Simulation summary

Within r2SCAN+rVV10, MgAuInSe2 [I4/mmm] is found to have a density of 7.68 g/cm³, an energy above competing phases of 214 meV/atom, a cohesive energy of 3.38 eV/atom and a states at Fermi level of 0.27 per eV per atom.

MnCoNaRbSe3 [P-1, No. 2] was studied in r2SCAN, where its density equals 3.71 g/cm³, its energy above competing phases equals 43 meV/atom and its cohesive energy equals 3.44 eV/atom.

Within r2SCAN+DMFT at 600 K, Ru3TiO8 [Immm, No. 71] is found to have a magnetic ions' share of the states at the poorer edge of the gap by DMFT, taken as 0 if there is no gap or a wide band sets it of 0.00 %.

RuFeCaO4 [Pmmn, No. 59] was studied in r2SCAN+U, where its volume equals 12.2 Å³ per atom.

SrVO3 [P4mm] was studied in HSE06, where its formation energy equals -2.88 eV per atom.

Within r2SCAN, Ta4N [C2/c, No. 15] is found to have a volume of 15.5 Å³ per atom.

Within r2SCAN, AlFe3 [Pm-3n, No. 223] is found to have a magnetic moment of 1.82 μB per atom. In experiments on AlFe3 (Fm-3m), the saturation moment per atom is 1.3 μB.

Within r2SCAN, Na2Se2O7(310) [C2/c, No. 15] (remark: perhaps lowered by a distortion) is found to have a surface energy of 0.19 J/m².

Within r2SCAN+rVV10, Sn2MgSb2 [P1, No. 1] is found to have a density of 4.86 g/cm³, an energy above competing phases of 45 meV/atom and a cohesive energy of 2.99 eV/atom.

Within r2SCAN+rVV10, Rh3SbTe5 [Cm, No. 8] is found to have a density of 8.35 g/cm³, an energy above competing phases of 19 meV/atom, a cohesive energy of 4.13 eV/atom and a states at Fermi level of 0.31 per eV per atom.

Within r2SCAN+rVV10, monoclinic CrPbO4 is found to have a formation energy of -1.79 eV per atom. In the lab, it shows a formation enthalpy of -225.2 kcal/mol (single crystal, 298 K).

Within r2SCAN+rVV10, Be2BO6N [C2, No. 5] is found to have a theoretical least direct gap of 4.00 eV.